DFT results

compound	case	functional	remark	result	lab value
Cu-MOF-74 (C8H2Cu2O6)	(11-20) face, outermost layer Cu, subsurface O, from the bulk band edges	HSE	-	conduction band minimum below the vacuum level 3.69 eV	-
β-GaN	substitutional Mg impurity at the Ga site	DD-RSH-CAM	further charges may be stable	(0/-1) thermodynamic transition level above the valence band edge 0.64 eV; (0/-1) thermodynamic transition level below the conduction band edge 2.78 eV	GaN (P63mc): defect level above the valence band = 0.16 eV (for Mg, acceptor, Mg on Ga site), defect level below the conduction band = 3.2 eV (for Mg, acceptor, approximate)